First-principles data

* a-InGaZnO (In:Ga:Zn = 2:1:3), O atom (bonded to 3 In; to 4 In without the defect; 3.70 Å from the defect) at interstitial H (charge +1; as a hydroxyl; nearest metals Zn at 2.4 Å, Zn at 2.5 Å, In at 2.5 Å, Ga at 2.7 Å and In at 2.7 Å): DFT (r2SCAN) (remark: not checked against measurements; a learned potential made the glass; includes a lasting rearrangement of the glass; without the cell's charged background, about 0.2 eV higher per unit of positive charge; with the core hole its sign may differ) initial-state O 1s binding-energy shift (relative to its element's mean in the defect-free film) 0.01 eV, initial-state O 1s binding-energy shift (relative to the same atom without the defect) -0.14 eV
* low-density a-InGaZnO4 model with ρ = 5.24 g·cm⁻³, O atom (bonded to 3 Ga and 1 Zn; to 2 Ga and 1 Zn without the defect; 2.71 Å from the defect) at an O vacancy with one H 2.6 Å away (charge -1; as H on metal; the missing O was bonded to 2 In and 2 Zn; the metals nearest to the vacant site are In at 1.6 Å, In at 2.0 Å, Zn at 2.2 Å, Zn at 2.3 Å and Ga at 3.4 Å): DFT (r2SCAN) (remark: not checked against measurements; a learned potential made the glass; metals trap two of the electrons, and in HSE06 such forms are almost never as stable as charge +1; without the cell's charged background, about 0.2 eV higher per unit of positive charge; with the core hole its sign may differ) initial-state O 1s binding-energy shift (relative to its element's mean in the defect-free film) 0.29 eV, initial-state O 1s binding-energy shift (relative to the same atom without the defect) 0.18 eV
* amorphous In-Ga oxide (In:Ga = 2:1), O atom (bonded to 3 In; 3.24 Å from the defect) at an O vacancy (charge +2; the missing O was bonded to 4 In; nearest metals In at 1.8 Å, In at 2.3 Å, In at 2.5 Å, In at 2.8 Å and Ga at 3.5 Å): DFT (r2SCAN) (remark: not checked against measurements; a learned potential made the glass; includes a lasting rearrangement of the glass; without the cell's charged background, about 0.2 eV higher per unit of positive charge; with the core hole its sign may differ) initial-state O 1s binding-energy shift (relative to its element's mean in the defect-free film) -0.74 eV, initial-state O 1s binding-energy shift (relative to the same atom without the defect) -0.16 eV
* a-InGaZnO (In:Ga:Zn = 1:3:2), O atom (bonded to 2 Ga and 2 Zn; 3.51 Å from the defect) at interstitial H (charge -1; as a hydroxyl; nearest metals Ga at 2.4 Å, Zn at 2.5 Å, In at 2.6 Å, Zn at 2.8 Å and Zn at 2.8 Å): DFT (r2SCAN) (remark: not checked against measurements; a learned potential made the glass; metals trap two of the electrons, and in HSE06 such forms are almost never as stable as charge +1; without the cell's charged background, about 0.2 eV higher per unit of positive charge; with the core hole its sign may differ) initial-state O 1s binding-energy shift (relative to its element's mean in the defect-free film) 0.27 eV, initial-state O 1s binding-energy shift (relative to the same atom without the defect) -0.14 eV